HfZrTiNi2Pd2As4 (Pm) was studied in DFT (r2SCAN), where its states at the Fermi level per eV per atom of its element (As 4p) equals 0.062.
LaPt4In4 (P63/mmc) was studied in DFT (r2SCAN), where its states at the Fermi level per eV per atom of its element (La 5d) equals 0.41, its states at the Fermi level per eV per atom of its element (La 4f) equals 0.052, its states at the Fermi level per eV per atom of its element (Pt 5d) equals 0.20, its states at the Fermi level per eV per atom of its element (In 5s) equals 0.061 and its states at the Fermi level per eV per atom of its element (In 5p) equals 0.35.
La6ZnSb15 (Imm2) was studied in r2SCAN+rVV10, where its states at the Fermi level per eV per atom of its element (La 5d) equals 0.12, its states at the Fermi level per eV per atom of its element (La 4f) equals 0.053, its states at the Fermi level per eV per atom of its element (Zn 3d) equals 0.006, its states at the Fermi level per eV per atom of its element (Sb 5s) equals 0.038 and its states at the Fermi level per eV per atom of its element (Sb 5p) equals 0.27.
YMgNi (Pmma) was studied in DFT (r2SCAN), where its states at the Fermi level per eV per atom of its element (Y 4d) equals 0.98 and its states at the Fermi level per eV per atom of its element (Ni 3d) equals 0.37.
Within DFT (r2SCAN), VFe2Ni9 (P4/mmm) is found to have a states at the Fermi level per eV per atom of its element (V 3d) of 0.61, a states at the Fermi level per eV per atom of its element (Fe 3d) of 0.26 and a states at the Fermi level per eV per atom of its element (Ni 3d) of 0.50.
Within DFT (r2SCAN), Ni3Zn2Ga (P4/mmm) is found to have a states at the Fermi level per eV per atom of its element (Ni 3d) of 0.56, a states at the Fermi level per eV per atom of its element (Zn 3d) of 0.010, a states at the Fermi level per eV per atom of its element (Ga 4s) of 0.036 and a states at the Fermi level per eV per atom of its element (Ga 4p) of 0.30.
Within r2SCAN+rVV10, La6SnP2Se3 (C2/m) is found to have a states at the Fermi level per eV per atom of its element (La 5d) of 0.50, a states at the Fermi level per eV per atom of its element (La 4f) of 0.081, a states at the Fermi level per eV per atom of its element (Sn 5s) of 0.002, a states at the Fermi level per eV per atom of its element (Sn 5p) of 0.28, a states at the Fermi level per eV per atom of its element (P 3p) of 0.054 and a states at the Fermi level per eV per atom of its element (Se 4p) of 0.059.
Within DFT (r2SCAN), MgVPt6 (P4/mmm) is found to have a states at the Fermi level per eV per atom of its element (V 3d) of 1.24 and a states at the Fermi level per eV per atom of its element (Pt 5d) of 0.80.